RbF (Fm-3m), on the lattice of CsF / PET-OMAD-S (machine-learned potential) / bulk modulus B 14 GPa [expt.: unstrained RbF (Fm-3m): bulk modulus = 26.2 GPa]
Ti4CN3 (P4/mmm) / PBEsol / bulk modulus B 293 GPa